Within PBE0-D3(BJ), the gas-phase reaction Ir(Me-amd)(chd) + H2 → IrH(chd) + HMe-amd (Me-amd: N,N'-dimethylacetamidinato, chd: 1,3-cyclohexadiene) is found to have an absolute wavenumber of the transition state's imaginary normal mode of 1137 1/cm, a breaking H-H bond length in the transition state of 1.087 Å, a r‡(Ir···N), breaking of 2.290 Å, a transition-state N-H bond length (bond being formed) of 1.334 Å and a transition-state Ir-H bond length (bond being formed) of 1.733 Å. Within PBE0-D3(BJ), the gas-phase reaction SnH3(OSiMe3) → SnH2 + SiMe3(OH) is found to have an absolute wavenumber of the transition state's imaginary normal mode of 1443 1/cm, a r‡(Sn···H), breaking of 1.771 Å, a r‡(Sn···O), breaking of 2.149 Å and a transition-state O-H bond length (bond being formed) of 1.451 Å. Within PBE0-D3(BJ), the gas-phase reaction NiCp2 + H2O → NiCp(OH) + CpH is found to have an absolute wavenumber of the transition state's imaginary normal mode of 887 1/cm, a r‡(O···H), breaking of 1.366 Å, a r‡(Ni···C), breaking of 3.162 Å, a transition-state C-H bond length (bond being formed) of 1.277 Å and a transition-state Ni-O bond length (bond being formed) of 1.890 Å. the gas-phase reaction ZrI4 + H2S → ZrI3(SH) + HI was studied in PBE0-D3(BJ), where its absolute wavenumber of the transition state's imaginary normal mode equals 99 1/cm, its r‡(S···H), breaking equals 1.926 Å, its r‡(Zr···I), breaking equals 3.329 Å, its transition-state I-H bond length (bond being formed) equals 1.731 Å and its transition-state Zr-S bond length (bond being formed) equals 2.514 Å. Within ωB97M-V, the gas-phase reaction Ta(O)Et3 → Ta(O)HEt2 + C2H4 is found to have an absolute wavenumber of the transition state's imaginary normal mode of 82 1/cm, a r‡(C···H), breaking of 1.998 Å, a r‡(Ta···C), breaking of 2.486 Å and a transition-state Ta-H bond length (bond being formed) of 1.788 Å. the gas-phase reaction TeHCl → Te + HCl was studied in PBE0-D3(BJ), where its absolute wavenumber of the transition state's imaginary normal mode equals 743 1/cm, its r‡(Te···H), breaking equals 1.926 Å, its r‡(Te···Cl), breaking equals 2.648 Å and its transition-state Cl-H bond length (bond being formed) equals 1.477 Å. Within PBE0-D3(BJ), the gas-phase reaction In(NEtMe)3 + NH3 → In(NH2)(NEtMe)2 + HNEtMe is found to have an absolute wavenumber of the transition state's imaginary normal mode of 1248 1/cm, a r‡(N···H), breaking of 1.262 Å, a r‡(In···N), breaking of 2.222 Å, a transition-state N-H bond length (bond being formed) of 1.354 Å and a transition-state In-N bond length (bond being formed) of 2.218 Å. Within PBE0-D3(BJ), the gas-phase reaction AlMe2(tBu) → AlHMe2 + Me2C=CH2 is found to have an absolute wavenumber of the transition state's imaginary normal mode of 756 1/cm, a r‡(C···H), breaking of 1.664 Å, a r‡(Al···C), breaking of 2.156 Å and a transition-state Al-H bond length (bond being formed) of 1.678 Å. Within PBE0-D3(BJ), the gas-phase reaction Mo(NtBu)2(NMe2)2 + NH3 → Mo(NtBu)2(NH2)(NMe2) + HNMe2 is found to have an absolute wavenumber of the transition state's imaginary normal mode of 1210 1/cm, a r‡(N···H), breaking of 1.269 Å, a r‡(Mo···N), breaking of 2.235 Å, a transition-state N-H bond length (bond being formed) of 1.288 Å and a transition-state Mo-N bond length (bond being formed) of 2.251 Å. Within PBE0-D3(BJ), the gas-phase reaction BiH2(OEt) → BiH3 + MeCHO is found to have an absolute wavenumber of the transition state's imaginary normal mode of 870 1/cm, a r‡(C···H), breaking of 1.342 Å, a r‡(Bi···O), breaking of 2.418 Å and a transition-state Bi-H bond length (bond being formed) of 1.994 Å. Within PBE0-D3(BJ), the gas-phase reaction WH6 + H2O → WH5(OH) + H2 is found to have an absolute wavenumber of the transition state's imaginary normal mode of 1194 1/cm, a r‡(O···H), breaking of 1.268 Å, a r‡(W···H), breaking of 1.806 Å, an internuclear distance of the partially formed H-H bond in the activated complex of 1.046 Å and a transition-state W-O bond length (bond being formed) of 2.081 Å. the gas-phase reaction Zr(OEt)4 + HF → ZrF(OEt)3 + EtOH was studied in PBE0-D3(BJ), where its absolute wavenumber of the transition state's imaginary normal mode equals 150 1/cm, its r‡(F···H), breaking equals 1.060 Å, its r‡(Zr···O), breaking equals 2.089 Å, its transition-state O-H bond length (bond being formed) equals 1.300 Å and its transition-state Zr-F bond length (bond being formed) equals 2.385 Å.